Computed values

crystal & case & method & remark & ⁷¹Ga C_Q [MHz] \\
\hline
amorphous InGaZnO₄ quenched at 3 K/ps & Ga atom (bonded to 4 O; 3.74 Å from the defect) at an O vacancy holding one H (charge +1; as H on metal; the missing O was bonded to 3 In; nearest metals In at 2.1 Å, In at 2.1 Å, In at 2.2 Å, Zn at 2.9 Å and Ga at 3.4 Å) & LAK on r2SCAN geometries & such values missed their lab check; a learned potential made the glass & 24.7 \\